DFT results

We ran optB86b-vdW on a bilayer of α-In2Se3-type Ga2Te3 (fourfold side down) midway between AbBcA BcCaB and AbBcA CaAbC stacking (stacking written from the bottom layer up, anion sites capitalized) (remark: not checked against measurements; rough, as the gap is nearly or fully closed; a layer's own planes slip at some shifts, so it may keep its form only by symmetry; sensitive to the choice of valence shells) and found that its energy relative to the AbBcA BcCaB stacking is 20.84 meV per unit cell and its perpendicular distance between facing atomic planes of neighbouring layers is 3.296 angstrom.

We ran LDA on a bilayer of α-In2Se3-type Al2Se3 (fourfold side down) midway between AbBcA BcCaB and AbBcA CaAbC stacking (stacking written from the bottom layer up, anion sites capitalized) (remark: not checked against measurements; rough, as the gap is nearly or fully closed) and found that its energy relative to the AbBcA BcCaB stacking is 15.78 meV per unit cell, its perpendicular distance between facing atomic planes of neighbouring layers is 3.291 angstrom and its potential step (top vacuum minus bottom vacuum) is -3249.4 mV.